the reaction SiClI2* → SiClI* + I* on Si-terminated tetragonal WSi2(112) by r²SCAN+rVV10//rev-vdW-DF2 (remark: the same calculation in rev-vdW-DF2 missed its lab check) -> activation barrier relative to the adsorbed reactant 0.02 eV
O interstitial in 2:1:2 (In:Ga:Zn) amorphous In-Ga-Zn oxide, total charge -1, r(O–Ga) = 2.00 Å, r(O–In) = 2.24 Å and 2.24 Å by r2SCAN (remark: a learned potential made the glass) -> QTAIM charge of that O atom -1.06 e
B-substituted GaN in the layered hexagonal phase, kept flat, with B at 4.17% cation-site occupancy, epitaxially strained to the (0001) plane of the wurtzite phase at -1% biaxial strain, single Ga46B2N48 SQS by r²SCAN+rVV10 -> effective coordination number of gallium 3.1, mean bond length of gallium atoms 1.832 Å, effective coordination number of boron 3.0, mean bond length of boron atoms 1.469 Å, effective coordination number of nitrogen 2.9, mean bond length of nitrogen atoms 1.789 Å
gaseous NiBr(NH2), name: amidobromonickel by ωB97M-V//ωB97X-D3(BJ) (remark: the singlet is spin-contaminated, so the true gap is probably about twice this) -> electronic energy of the singlet state with respect to the triplet state 0.52 eV